First-principles data

HSE06 predicts that hcp indium has a DOS within ~0.4 eV of EF of 0.428 states/eV per atom and a highest Γ-point phonon frequency of the simulation cell of 110.0 cm-1.
LDA gives PtRh [R-3m] (remark: without LO-TO splitting) a highest phonon wavenumber at q = 0 (without LO–TO splitting) of 236 cm-1.